DFT results

Task: estimate the optB88-vdW result for Ba₃SrTa₂O₉ [P6₃/mmc] (remark: doubtful).
Answer: electron effective mass 1.33 m_e

Q: What does r2SCAN+D3(BJ) give for AuAlSe2 [Pmn21] (+2.4% uniaxial strain along [100]) (remark: doubtful: the k-points may have missed a band edge, or a crossing of bands)?
A: The electron effective mass is 0.48 m_e.

Q: What does DFT-PBE give for HfSnO4 [P21/m]?
A: The electron effective mass is 0.43 m_e.

Task: estimate the PBE+D3(BJ) result for AuLuCl₄ [C2/m].
Answer: electron effective mass 0.56 m_e

Task: estimate the DFT-PBE result for Cd2InGaO5 [P63/mmc] (remark: doubtful: the gap is so narrow that the bands may be inverted).
Answer: electron effective mass 0.10 m_e

Q: What does DFT-PBE give for Ba2ScTaO6 [Pmm2] (+1.5% uniaxial strain along [100]) (remark: doubtful)?
A: The electron effective mass is 0.54 m_e.

Q: What does DFT-PBEsol give for Pb₃Sn₃WO₁₂ [R3] (remark: doubtful)?
A: The electron effective mass is 1.74 m_e.

Q: What does DFT-PBEsol give for Cu2HOI [Pnma]?
A: The electron effective mass is 0.21 m_e.

Task: estimate the RPBE result for ordered Hf₀.₂₅Zr₀.₇₅O₂ [Pmm2] (-2.4% strain along the [010] axis, no transverse cell relaxation).
Answer: electron effective mass 0.85 m_e

Task: estimate the DFT (r2SCAN) result for Cd7HgSe8 [P3m1].
Answer: electron effective mass 0.07 m_e

Task: estimate the DFT-PBE result for Ba₃Ti₂ZrO₉ [Cmmm] ((001)-plane biaxial strain: -2.4%, cell clamped out of plane).
Answer: electron effective mass 0.63 m_e

Q: What does PBE+D3(BJ) give for Cd₂HgZn₃S₆ [P3m1]?
A: The electron effective mass is 0.13 m_e.

Q: What does WC give for Na₂SO₄-V ((001)-plane biaxial strain: +4.5%, cell clamped out of plane)?
A: The electron effective mass is 0.52 m_e.

Task: estimate the DFT-PBEsol result for Al8AsPSb6 [Amm2] (+5.4% shear strain between [001] and [100]).
Answer: electron effective mass 0.17 m_e

Q: What does PBEsol+D3 give for BaSrIn₂O₅ [Cc]?
A: The electron effective mass is 0.26 m_e.

Q: What does DFT-PBEsol give for 39R-SiC ((0001) biaxial strain, ε = +3%)?
A: The electron effective mass is 0.45 m_e.
In experiments on unstrained SiC (α, P63mc), the electron mass is 0.6 m_e (averaged effective mass).